Calculated properties

## Hg5Se4Te [Imm2]
Stillinger-Weber (force field) results
shear modulus (Hill average): 17.51 GPa
Young's modulus (Hill average): 46.96 GPa
Poisson's ratio (Hill average): 0.341
longitudinal speed of sound in a polycrystal: 2.970 km/s
transverse speed of sound in a polycrystal: 1.459 km/s
elastic Debye temperature: 158.4 K

## ordered GaP0.5As0.5 [P3m1, No. 156]
GFN1-xTB (tight binding) results
shear modulus (Hill average): 32.41 GPa
Young's modulus (Hill average): 82.94 GPa
elastic constant C11: 111.9 GPa
elastic constant C12: 43.40 GPa
elastic constant C13: 34.11 GPa
elastic constant C33: 117.5 GPa

## Ba2LiGaO4 [P4/mmm, No. 123]
SevenNet-0 (machine-learned potential) results
shear modulus (Hill average): 32.91 GPa
Young's modulus (Hill average): 86.12 GPa
elastic constant C11: 127.1 GPa
elastic constant C12: 54.46 GPa
elastic constant C13: 49.30 GPa
elastic constant C33: 114.7 GPa

## ZrSSe [P3m1, No. 156]
LDA results
shear modulus (Hill average): 27.87 GPa
Young's modulus (Hill average): 67.79 GPa
elastic constant C11: 131.1 GPa
elastic constant C12: 26.87 GPa
elastic constant C13: 9.23 GPa

## Pb2ZnS2Se [Cm]
PET-MAD-S 1.6 (machine-learned potential) results
shear modulus (Hill average): 9.09 GPa
Young's modulus (Hill average): 23.59 GPa
Poisson's ratio (Hill average): 0.297
longitudinal speed of sound in a polycrystal: 2.229 km/s
transverse speed of sound in a polycrystal: 1.197 km/s
elastic Debye temperature: 132.4 K

## Li6MnCl8 [Fm-3m]
PET-OMat-S (machine-learned potential) results
shear modulus (Hill average): 17.04 GPa
Young's modulus (Hill average): 42.02 GPa
elastic constant C11: 42.53 GPa
elastic constant C12: 18.08 GPa
elastic constant C44: 21.28 GPa
Poisson's ratio (Hill average): 0.233

## N-phase NaNbO3
SevenNet-0+D3(BJ) (machine-learned potential) results
shear modulus (Hill average): 43.88 GPa
Young's modulus (Hill average): 116.3 GPa
elastic constant C11: 193.7 GPa
elastic constant C12: 78.11 GPa
elastic constant C13: 70.87 GPa
elastic constant C33: 175.4 GPa

## YAlO3 [R32, No. 155]
MACE-MPA-0 (machine-learned potential) results
shear modulus (Hill average): 75.18 GPa
Young's modulus (Hill average): 197.1 GPa
elastic constant C11: 305.6 GPa
elastic constant C12: 140.6 GPa
elastic constant C13: 114.0 GPa
elastic constant C33: 234.0 GPa